Calculated properties

marcasite-type FeSe₂ (+1.2% uniaxial deformation along [010]) was studied in DFT (PBE) (remark: doubtful), where its E(ε) − E(0) equals 1.966 meV atom⁻¹ and its σ (uniaxial, tension positive) equals 3.110 GPa.
Within CHGNet 0.3.0 (machine-learned potential), Ru₃Ir (Imm2) (-1.6% biaxial strain parallel to (100)) is found to have an E(ε) − E(0) of 7.213 meV atom⁻¹ and a direction-averaged in-plane stress σip (positive for tension) of -5.576 GPa.
W₇Nb (P-4m2) (-0.8% uniaxial deformation along [100]) was studied in GFN1-xTB (tight binding), where its E(ε) − E(0) equals 2.263 meV atom⁻¹ and its σ (uniaxial, tension positive) equals -5.435 GPa.
Within PET-OMat-S (machine-learned potential), Ga3AlN4 (P-43m) (+2% biaxial strain in the (001) plane, other dimensions held) is found to have an E(ε) − E(0) of 10.67 meV atom⁻¹ and a direction-averaged in-plane stress σip (positive for tension) of 7.151 GPa.
LiSbTe2 (R-3m) (-2% biaxial strain in the (0001) plane) was studied in DFT (PBE), where its E(ε) − E(0) equals 5.109 meV atom⁻¹ and its direction-averaged in-plane stress σip (positive for tension) equals -1.458 GPa.
TiIr₃O₈ (P2/m) (+1% uniaxial deformation along [001]) was studied in SevenNet-0 (machine-learned potential), where its E(ε) − E(0) equals 0.262 meV atom⁻¹ and its σ (uniaxial, tension positive) equals 0.767 GPa.
Li₂CdSiTe₄ (I-4) (+4.5% shear, axes [100] and [001]) was studied in hybrid DFT (HSE06) (remark: doubtful: it includes the strain energy of another functional's geometry), where its E(ε) − E(0) equals 3.411 meV atom⁻¹.
zinc-blende InP (-1% biaxial strain parallel to (001)) was studied in SCAN, where its E(ε) − E(0) equals 1.875 meV atom⁻¹ and its direction-averaged in-plane stress σip (positive for tension) equals -1.011 GPa.
Within DFT (PBE), thortveitite (Sc₂Si₂O₇) (C2/m) (+2% biaxial strain parallel to (001)) is found to have an E(ε) − E(0) of 6.351 meV atom⁻¹ and a direction-averaged in-plane stress σip (positive for tension) of 4.399 GPa.
orthorhombic perovskite BaTiO₃ ((001) in-plane biaxial strain of +2.4%, no out-of-plane cell relaxation) was studied in PET-MAD-S 1.6 (machine-learned potential), where its E(ε) − E(0) equals 15.04 meV atom⁻¹ and its direction-averaged in-plane stress σip (positive for tension) equals 7.260 GPa.
Within Buckingham (force field), anatase (TiO₂) ((100) in-plane biaxial strain of +1.6%, no out-of-plane cell relaxation) is found to have an E(ε) − E(0) of 7.372 meV atom⁻¹ and a direction-averaged in-plane stress σip (positive for tension) of 6.223 GPa.
NaBiTi₂O₆ (C2/m) ((100) in-plane biaxial strain of +2%, no out-of-plane cell relaxation) was studied in DFT (PBE), where its E(ε) − E(0) equals 6.398 meV atom⁻¹ and its direction-averaged in-plane stress σip (positive for tension) equals 3.479 GPa.
Co2AlSi2 (P-3m1) (+1.12% shear strain between [11-20] and [0001]) was studied in MACE-MPA-0 (machine-learned potential), where its E(ε) − E(0) equals 0.350 meV atom⁻¹ and its shear stress τ equals 0.804 GPa.
In₂BAs₃ (P3m1) (+1% [0001] uniaxial strain, lateral dimensions fixed) was studied in MACE-MPA-0 (machine-learned potential), where its E(ε) − E(0) equals 0.879 meV atom⁻¹ and its σ (uniaxial, tension positive) equals 1.126 GPa.
ordered InAs₀.₅P₀.₅ (P-4m2) (+2.4% biaxial strain parallel to (001)) was studied in PET-OMAD-S (machine-learned potential), where its E(ε) − E(0) equals 6.909 meV atom⁻¹ and its direction-averaged in-plane stress σip (positive for tension) equals 1.689 GPa.
NbSi₂C₃ (P3m1) (-3.6% biaxial strain parallel to (11-20)) was studied in PET-OMat-S (machine-learned potential), where its E(ε) − E(0) equals 41.65 meV atom⁻¹ and its direction-averaged in-plane stress σip (positive for tension) equals -16.02 GPa.
Cd5S3Se2 (R3m) (-0.75% uniaxial strain along [0001]) was studied in Stillinger-Weber (force field), where its E(ε) − E(0) equals 0.457 meV atom⁻¹ and its σ (uniaxial, tension positive) equals -0.757 GPa.
Within DFT (r2SCAN), spinel Ge₃N₄ (-0.75% biaxial strain parallel to (001)) is found to have an E(ε) − E(0) of 1.533 meV atom⁻¹ and a direction-averaged in-plane stress σip (positive for tension) of -3.356 GPa.
Within DFT (LDA), MoAsF (R3m) (+0.75% uniaxial deformation along [1-100]) is found to have an E(ε) − E(0) of 0.524 meV atom⁻¹ and a σ (uniaxial, tension positive) of 1.471 GPa.
GeC₃O₈ (C2) (+2% uniaxial deformation along [100]) was studied in CHGNet 0.3.0+D3(BJ) (machine-learned potential), where its E(ε) − E(0) equals 0.968 meV atom⁻¹ and its σ (uniaxial, tension positive) equals 1.934 GPa.
Ti₃Cr₂N₅ (C2/m) (+1.6% biaxial strain parallel to (010)) was studied in MACE-MPA-0 (machine-learned potential), where its E(ε) − E(0) equals 6.644 meV atom⁻¹ and its direction-averaged in-plane stress σip (positive for tension) equals 7.010 GPa.
Ba2SnTiO6 (P4/mmm) (-1.5% biaxial strain in the (110) plane) was studied in DFT (PBEsol), where its E(ε) − E(0) equals 6.731 meV atom⁻¹ and its direction-averaged in-plane stress σip (positive for tension) equals -5.286 GPa.
Within revPBE, ordered Ge₀.₁₂₅Si₀.₈₇₅ (P-4m2) (-3% biaxial strain parallel to (001)) is found to have an E(ε) − E(0) of 20.15 meV atom⁻¹ and a direction-averaged in-plane stress σip (positive for tension) of -5.282 GPa.
Al₂Cu (I4/mmm) (-2% uniaxial deformation along [100]) was studied in EAM (force field), where its E(ε) − E(0) equals 3.662 meV atom⁻¹ and its σ (uniaxial, tension positive) equals -4.484 GPa.